When NiZrSnO₆ in No. 2 is calculated with r2SCAN+U+rVV10, the density is 5.72 g/cm³ and the energy above competing phases is 159 meV/atom.

When PtSnF₇ in No. 15 is calculated with r2SCAN+rVV10, the density is 6.87 g/cm³ and the cohesive energy is 3.79 eV/atom.